Computed values

CaIn2O4 [No. 227] by DFT (PBEsol) → CBM effective mass 0.30 m0
AgCs2LiO4Th [No. 8] by DFT (r2SCAN) → CBM effective mass 0.72 m0
ordered Na0.5Li1.5O [No. 115] by DFT (r2SCAN) → CBM effective mass 0.59 m0
Be2CdZnTe4 [P3m1] by DFT (LDA) → CBM effective mass 0.12 m0
Be2Cd2S3Se [No. 38] by DFT (PBEsol) → CBM effective mass 0.21 m0
CdNa2Se4Si [No. 121] by PBEsol+D4 (remark: doubtful) → CBM effective mass 0.19 m0
Cu2ZnHfSe4 [I-42m] by r2SCAN+SOC (remark: doubtful) → CBM effective mass 0.58 m0
Ba3O7Sn2 [No. 65] by r2SCAN+D3(BJ) → CBM effective mass 0.32 m0
Mg6Se2TeS3 [P1] by GAM → CBM effective mass 0.24 m0
As2K2MgZn [No. 115] by DFT (r2SCAN) → CBM effective mass 0.15 m0
Al2CaO4 [No. 227] by MS0 → CBM effective mass 0.37 m0
ordered Cs2S0.5Se0.5 [No. 123] by MS-B86bl → CBM effective mass 0.38 m0
CuAgCdGeS3Se [P1] by DFT (r2SCAN) → CBM effective mass 0.11 m0
CdPb4SnTe6 [No. 164] by DFT (PBEsol) (remark: doubtful) → CBM effective mass 0.12 m0
BiF8Li5 [No. 12] by SOGGA11 (remark: doubtful) → CBM effective mass 1.66 m0
BaN2Ti [No. 129] by optB88-vdW (remark: doubtful) → CBM effective mass 0.26 m0
AuIRb2 [No. 166] by BLYP → CBM effective mass 0.40 m0
In2SSe2 [No. 44] by DFT (r2SCAN) → CBM effective mass 0.17 m0
H2IK [No. 59] by BEEF-vdW (remark: doubtful: it relaxed to a cell whose proportions differ from the given one's by over 8%) → CBM effective mass 0.48 m0
MgHgBe2Te4 [P3m1] by rSCAN → CBM effective mass 0.15 m0
Cu2In2S2Se3Zn [No. 8] by DFT (r2SCAN) (remark: doubtful: the gap is so narrow that the bands may be inverted) → CBM effective mass 0.08 m0
AsBeCs [No. 194] by WC → CBM effective mass 0.28 m0
MgLiCuSnS4 [I-4] by DFT (PBEsol) → CBM effective mass 0.23 m0
CdOSrTe [No. 186] by hybrid DFT (HSE06) → CBM effective mass 0.22 m0